Simulation summary

A surface O atom (bonded to 3 Y, and to Hf of the adsorbate; 0.3 Å below the adsorbate-free surface's top heavy atom; one of 3 alike) beside reacted HfCl4 (split into Cl3Hf (on O and Y) and Cl (on Y)) on bixbyite Y₂O₃ exposing an adsorbate-free (111) plane (adsorption density 0.52 nm⁻²) was studied in r2SCAN+rVV10 (remark: other products may be lower), where its length of the shortest oxygen–yttrium bond equals 2.29 Å, its longest O–Y bond length equals 2.55 Å and its O–Hf bond length to the adsorbate equals 2.05 Å.